compound	symmetry	theory	result
Ba2BiFeSe5	#62	r2SCAN+rVV10	elastic constant (C11) 68.4 GPa; elastic constant (C12) 19.6 GPa; elastic constant (C13) 15.9 GPa; elastic constant (C22) 61.3 GPa; elastic constant (C23) 32.2 GPa; elastic constant (C33) 40.3 GPa
Ti4WRu5	#123	r2SCAN	elastic constant (C11) 443 GPa; elastic constant (C12) 129 GPa; elastic constant (C13) 171 GPa; elastic constant (C33) 410 GPa; elastic constant (C44) 107 GPa; elastic constant (C66) 103 GPa
Ga2O3	#148	r2SCAN	elastic constant (C15) 12.8 GPa
La3Ir4Si4	Immm	r2SCAN	elastic constant (C44) 55.3 GPa; elastic constant (C55) 59.4 GPa; elastic constant (C66) 80.6 GPa
ThSe2Br2	C2/m	r2SCAN+rVV10	elastic constant (C11) 35.4 GPa; elastic constant (C12) 21.3 GPa; elastic constant (C13) 5.8 GPa; elastic constant (C22) 50.0 GPa; elastic constant (C23) 11.2 GPa; elastic constant (C33) 23.4 GPa
Pd3Bi2Se2	C2/m	r2SCAN	elastic constant (C11) 92.8 GPa; elastic constant (C12) 46.3 GPa; elastic constant (C13) 48.6 GPa; elastic constant (C22) 87.9 GPa; elastic constant (C23) 40.4 GPa; elastic constant (C33) 84.6 GPa
CoNi5	#65	r2SCAN	elastic constant (C44) 156 GPa; elastic constant (C55) 153 GPa; elastic constant (C66) 148 GPa
Cu2Mn3O8	#12	r2SCAN+U	elastic constant (C44) 64.8 GPa; elastic constant (C55) 82.7 GPa; elastic constant (C66) 70.7 GPa; elastic constant (C15) 5.0 GPa; elastic constant (C25) -10.2 GPa; elastic constant (C35) -42.4 GPa
AgAsS2O8	#148	r2SCAN	elastic constant (C15) 0.6 GPa
Sr2AgSn2	C2/m	r2SCAN	elastic constant (C11) 71.3 GPa; elastic constant (C12) 25.1 GPa; elastic constant (C13) 19.7 GPa; elastic constant (C22) 83.9 GPa; elastic constant (C23) 27.3 GPa; elastic constant (C33) 72.9 GPa
LaMnF5	#15	r2SCAN+U	elastic constant (C44) 26.3 GPa; elastic constant (C55) 49.4 GPa; elastic constant (C66) 12.5 GPa; elastic constant (C15) 52.3 GPa; elastic constant (C25) -17.2 GPa; elastic constant (C35) -17.0 GPa
VCrB2	#38	r2SCAN	elastic constant (C11) 624 GPa; elastic constant (C12) 176 GPa; elastic constant (C13) 129 GPa; elastic constant (C22) 523 GPa; elastic constant (C23) 164 GPa; elastic constant (C33) 647 GPa
Ag2MnP2S6	#15	r2SCAN+rVV10	elastic constant (C11) 115 GPa; elastic constant (C12) 53.3 GPa; elastic constant (C13) 14.9 GPa; elastic constant (C22) 119 GPa; elastic constant (C23) 14.7 GPa; elastic constant (C33) 44.0 GPa
Sr2MgSnS5	Cmc21	r2SCAN	elastic constant (C44) 22.1 GPa; elastic constant (C55) 30.0 GPa; elastic constant (C66) 25.6 GPa
V3Sb4	#12	r2SCAN	elastic constant (C46) 12.5 GPa
Zr4IrPd3	#6	r2SCAN	elastic constant (C46) -0.9 GPa